First-principles data

| Formula | Space group | Theory | Result |
|---|---|---|---|
| MnCdZn2 | I4/mmm | HSE12s | DOS within ~0.4 eV of EF 0.287 states/eV per atom; largest local spin magnetic moment μ_spin 4.404 Bohr magnetons |
| CsAlSe2 | C2/c, #15 | SevenNet-l3i5+D3(BJ) (machine-learned potential) | bulk modulus B 13 GPa |
| HfZrTi6N8 | Fmmm | GFN1-xTB (tight binding) | volume per atom 9 Å³ per atom |
| BaCr2O5 | Pmmn, #59 | r2SCAN meta-GGA | reciprocal of the direction-averaged inverse hole effective mass 2.037 m_e; Hill-averaged shear modulus GH 40.02 GPa; Hill Young's modulus EH 101.6 GPa; largest local spin magnetic moment μ_spin 1.593 Bohr magnetons; νH 0.270 |